crystal; case; method; remark; log₁₀(k_−1/s⁻¹), reverse step, per site with θ = 1 for each reacting adsorbate, T = 300 °C
the reaction Al(EtCp)(CH3)* → Al(CH3)* + (EtCp)* on Al-terminated NiAl(100); -; harmonic transition-state theory on optB88-vdW//rev-vdW-DF2; the same calculation in rev-vdW-DF2 missed its lab check on barriers; -1.0
dissociation of adsorbed HCOOH into adsorbed HCOO and H on Cl-precovered Mo(321) (7.2 Cl atoms per nm²); surface cell area 1.11 nm²; harmonic transition-state theory on RPBE//rev-vdW-DF2; -; 4.3
elementary step SiHCl3* → SiHCl2* + Cl* on the Ni/Si-terminated NiSi(111) surface precovered by 0.6 iPr-dad nm⁻²; 1.54 nm² cell, iPr-dad: 1,4-diisopropyl-1,4-diazabutadiene; harmonic transition-state theory on RPBE//rev-vdW-DF2; "the path may rise further; only an estimate, as no saddle converged"; -3.5
Ru(cyclo[C(CHCH3)CHCHCHCHCH])(chd)* → Ru(chd)* + cyclo[C(CHCH3)CHCHCHCHCH]* on Ru(0001); chd: 1,3-cyclohexadiene; harmonic transition-state theory on rev-vdW-DF2; "this method missed its lab check on barriers; the barrier may be too low, as DFT didn't follow the whole path"; 5.3